compound	symmetry	case	theory	result
Pb3S2Se	P-3m1	+0.75% uniaxial strain along [0001]	PBEsol0	computed electronic band gap 1.21 eV
GeTa4C4Sn	P3m1	-	r²SCAN	average DOS within approximately ±0.2 eV of the Fermi level 0.261 states/eV per atom